Formula & Space group & System & Theory & Remark & Result & observed \\
\hline
MoS2 & P63/mmc & Ti on Mo's site & r2SCAN+rVV10, against HSE06's band edges & relaxed again to a volume 9% larger than its try's & acceptor charge transition level referenced to the VBM 0.38 eV; energy separation between the deepest defect level and the nearest band edge 0.61 eV & - \\
orthorhombic Bi1 Ho1 S3 & Pnma, No. 62 & - & HSE06 & 4f levels left out & calculated band gap E$_{g}$ 2.38 eV & - \\
ScReSi & Pnma & - & r2SCAN & - & bulk modulus B$_{0}$ 182 GPa & - \\
monoclinic Au1 Na5 O3 & C2/m, No. 12 & - & HSE06 & - & calculated minimum direct band gap 3.68 eV & - \\
AgCuSnTe3 & P21/m & - & r2SCAN+rVV10 & - & volume per atom 26.0 Å3/atom & - \\
orthorhombic Cu3 Ni1 & Cmmm, No. 65 & - & r2SCAN & - & volume per atom 11.2 Å3/atom & - \\
cubic Mo1 O54 Zr26 & Fm$\bar{3}$m, No. 225 & - & r2SCAN & - & density ρ 6.24 g/cm^3; E$_{hull}$ (compound itself excluded from the hull) 63 meV/atom; atomisation energy per atom 7.39 eV atom⁻¹ & - \\
Ga2SbAs & I-42d & - & r2SCAN+rVV10 & - & bulk modulus B$_{0}$ 64 GPa & - \\
trigonal Al1 Y3 Zn2 & P$\bar{3}$m1, No. 164 & (01$\bar{1}$4) face & r2SCAN+rVV10 & - & E$_{surf}$ 1.34 J/m² & - \\
kesterite Cu$_{2}$ZnSnSe$_{4}$ & - & - & r2SCAN+rVV10 & - & net magnetization 0.00 Bohr magnetons per atom & - \\
tetragonal Br4 Pd1 Tl2 & P4/mmm, No. 123 & - & HSE06 & - & calculated band gap E$_{g}$ 1.41 eV & - \\
tetragonal Ge2 Ni1 Ru1 Y1 & I$\bar{4}$m2, No. 119 & - & r2SCAN & - & net magnetization 0.00 Bohr magnetons per atom & - \\
scheelite-type BaMoO$_{4}$ & - & start: r²SCAN & GW (G₀W₀@r2SCAN) & - & calculated band gap E$_{g}$ 6.61 eV & optical gap 4.3 eV (scheelite, powder, solid-state synthesis at 900 C, crystallite size 154 nm, UV-Vis absorption) \\
trigonal Gd1 La2 O3 & P$\bar{3}$m1, No. 164 & (10$\bar{1}$2) face & PET-MAD, on structures that it relaxed and DFT didn't & on (10−12) & E$_{a}$(H$_{2}$(g) dissociative adsorption, MLIP//MLIP) 0.00 eV & - \\
tetragonal C2 Ni1 U2 & I4/mmm, No. 139 & - & r2SCAN & - & volume per atom 14.6 Å3/atom & - \\
In4Te3 & Pnnm & neutral In vacancy, In-rich & r2SCAN+rVV10 & - & formation energy 0.43 eV & - \\
tetragonal Bi2 I1 O4 Y1 & P4/mmm, No. 123 & - & r2SCAN+rVV10 & - & density ρ 7.94 g/cm^3; E$_{hull}$ (compound itself excluded from the hull) -66 meV/atom; atomisation energy per atom 4.91 eV atom⁻¹ & - \\
orthorhombic Bi1 In1 Se3 & Pnma, No. 62 & - & r2SCAN+rVV10 & - & shear modulus 15 GPa; Young's modulus 41 GPa & - \\
orthorhombic Ir1 Sr3 & Cmcm, No. 63 & - & vdW-DF-cx & - & density ρ 5.47 g/cm^3; E$_{hull}$ (compound itself excluded from the hull) 7 meV/atom; electronic density of states at the Fermi level N(E$_{F}$) 0.62 per eV per atom & - \\
cubic Mg1 Te1 & F$\bar{4}$3m, No. 216 & - & the study of doping limits (r2SCAN+rVV10, against HSE06's band edges) & - & p-type Fermi-level pinning energy above the valence-band maximum 0.31 eV; n-type doping limit (E$_{CBM}$ − E$_{F}$) -0.04 eV & - \\
CsCl-type IrGa & - & - & r2SCAN & - & density ρ 15.68 g/cm^3; E$_{hull}$ (compound itself excluded from the hull) 11 meV/atom; atomisation energy per atom 5.39 eV atom⁻¹; electronic density of states at the Fermi level N(E$_{F}$) 0.26 per eV per atom & - \\
rhombohedral La2 P1 Te1 & R$\bar{3}$m, No. 166 & - & r2SCAN & - & density ρ 5.87 g/cm^3; E$_{hull}$ (compound itself excluded from the hull) -18 meV/atom; atomisation energy per atom 5.29 eV atom⁻¹; electronic density of states at the Fermi level N(E$_{F}$) 0.45 per eV per atom & - \\
Sc2Mg & Cmcm & - & r2SCAN+rVV10 & - & volume per atom 23.8 Å3/atom & - \\
MgHfF6 & Fm-3m & - & r2SCAN & - & net magnetization 0.00 Bohr magnetons per atom & - \\
tetragonal Ag2 Cd1 Zn1 & P4/mmm, No. 123 & (102) face & r2SCAN & - & work function Φ 4.55 eV & - \\
orthorhombic O3 Sr1 Zn2 & Immm, No. 71 & - & an optimally tuned hybrid (PBE-based) & - & tuned short-range Hartree–Fock exchange fraction 26.3 %; mean-square spread of the Wannier orbital chosen for optimal tuning 1.15 Å² & - \\
Zn5SeS4 & I-4 & (120) surface & r2SCAN+rVV10 & - & E$_{surf}$ 0.66 J/m² & - \\
La3Cu4Sn4 & Immm & - & r2SCAN & - & net magnetization 0.00 Bohr magnetons per atom & - \\
monoclinic B2 Mg3 O8 Ti1 & P2$_{1}$/m, No. 11 & ion: H, by: interstitial, directions: 1 & a learned potential (on structures that it relaxed and DFT didn't) & - & lowest barrier to long-range interstitial H migration from a machine-learned interatomic potential 0.45 eV & - \\
cubic Nb3 W1 & Fm$\bar{3}$m, No. 225 & (331) face & r2SCAN+rVV10 & - & E$_{surf}$ 2.99 J/m² & - \\
Fe3Co4 & I4/mmm & - & r2SCAN & - & shear modulus 123 GPa; Young's modulus 306 GPa & - \\
tetragonal CaWO$_{4}$ & - & (001) face & r2SCAN+rVV10 & - & semilocal EA 3.37 eV; semilocal IP 7.92 eV & - \\